Task: estimate the GGA-PBEsol result for V3GeS8 (Immm) (remark: doubtful: the cell and its end members may not have kept one structure).
Answer: enthalpy of mixing ΔH_mix from the P42/mnm end members VS2 and GeS2 15.57 meV/atom